Computed values

1. RbNaTe5 (rubidium sodium telluride) in Cm, No. 8: r2SCAN volume 38.5 A^3/atom
2. Cu2AlSe3 in Cc, (010) surface: r2SCAN surface energy σ 0.47 J/m2
3. SrLaNi8B2 (strontium lanthanum nickel boride) in P6/mmm, No. 191, (0001) face, no spin: PBEsol surface energy σ 1.93 J/m2
4. LaPdP (lanthanum palladium phosphide) in P63/mmc, No. 194, (10-12) face: r2SCAN adsorption energy of intact H2S (r²SCAN) -0.83 eV
5. Sc15VC8 (scandium vanadium carbide) in P3m1, No. 156: PBEsol formation energy -0.44 eV/atom
6. 1T-NiTe2: r²SCAN+rVV10 interlayer sliding barrier 7.70 meV/Å^2, barrier height for layer gliding (at the higher-barrier gap where there are two) 7.70 meV/Å^2
7. Ag3AsSe4 in Pmn21, No. 31: HSE06 calculated energy gap 0.89 eV
8. Cd4Se3S in Pmn21, No. 31, interstitial copper (Cu_i): a hydrogen-like model (on r²SCAN's band mass) (remark: a hydrogen-like estimate) position of the defect's donor level below E_CBM 0.02 eV, depth of the deepest CTL from the closest band edge 0.02 eV
9. CsLiZn3O4 in Cm: HSE06 net magnetization 0.00 μB per atom
10. Sc2Si3 in P-1: r2SCAN formation energy -0.62 eV/atom
11. Al2Te5 in I4/m, elements: metals: r²SCAN+rVV10 minimum site-exchange energy of two unlike atoms 3.13 eV
12. Cs2SnAs2Se9 in P21, No. 4: HSE06 calculated energy gap 1.43 eV; vs lab value: Cs2SnAs2Se9 (monoclinic): band gap 1.45 eV
13. Rb3GeTe3 in C2/c: r²SCAN+rVV10 crystallographic density D_x 4.25 g cm⁻³, formation energy with respect to competing phases -63 meV per atom, cohesion energy 2.97 eV/atom
14. (201) intermetallic Li3Cu8 surface in P-1, No. 2: r2SCAN work function 3.71 eV
15. LiZn2AlSe4 in I-42m: HSE06 calculated direct band gap 3.16 eV
16. alpha-Al2O3 in R-3c: r²SCAN+rVV10 shear modulus of elasticity 167 GPa, modulus of elasticity 412 GPa; vs lab value: shear modulus 163 GPa (corundum, polycrystal, 298 K), Young's modulus 390 GPa (99.5% Al2O3 ceramic)
17. (111) intermetallic K2Pt2Sn surface in C2/c, No. 15: r²SCAN+rVV10 surface energy σ 0.57 J/m2
18. intermetallic Co5Pt7 in Cm, No. 8: r2SCAN K_0 221 GPa
19. LaMo2SbO9 in C2/c, No. 15, tin atom occupying an antimony lattice site (Sn_Sb): r²SCAN, against HSE06's band edges position of the defect's donor level below E_CBM 2.54 eV, depth of the deepest CTL from the closest band edge 1.78 eV, dopant acceptor ionization energy E_A − E_V 1.78 eV
20. InAsSe in P3m1, No. 156: r2SCAN K_0 21 GPa
21. MgCd2O3 in Cmc21: HSE06 calculated direct band gap 2.26 eV, crystallographic density D_x 5.63 g cm⁻³, formation energy with respect to competing phases 39 meV per atom
22. La2Th2C3 (lanthanum thorium carbide) in R-3m, No. 166: r2SCAN K_0 56 GPa
23. Sc2GaP (scandium gallium phosphide) in Cmcm, No. 63, (111) face: r2SCAN surface energy σ 1.02 J/m2
24. intermetallic Zr5Ga6 in Cmmm, No. 65: r2SCAN volume 18.9 A^3/atom
25. Y2ReC2 (yttrium rhenium carbide) in Pnma, No. 62, (011) face: r²SCAN+rVV10 work function 2.44 eV
26. RaGe4O9 in P321, No. 150: r2SCAN volume 13.6 A^3/atom
27. cubic double perovskite Ba2MgWO6: HSE06 calculated energy gap 4.34 eV
28. ScP5 (scandium phosphide) in P21/m, No. 11, (100) face: r2SCAN surface energy σ 0.62 J/m2
29. Cu8Hg3WSi4Te8Se8 in P1, No. 1: r²SCANh net magnetization 0.06 μB per atom
30. chalcopyrite CdSnP2 in I-42d: r2SCAN (remark: no self-trapped carrier was found) energy gain upon hole self-trapping 0.00 eV
31. UPt8 in I4/mmm, (110) surface: r2SCAN work function 5.31 eV
32. Li7W5O16 in P1: r²SCAN+U volume 10.5 A^3/atom